Simulation summary

HISS predicts that one F atom replacing one O atom in a-InGaZnO₄ (at an O site originally bonded to Ga at 1.92 Å, Zn at 1.94 Å, Zn at 1.99 Å, Zn at 2.06 Å) (remark: a learned potential made the glass; not checked against measurements; one site in one model) has a Fermi level, counted upwards from the conduction band minimum, at which the ion takes two electrons and parts into a neutral O vacancy and a distant ion (charge +1) of 0.38 eV.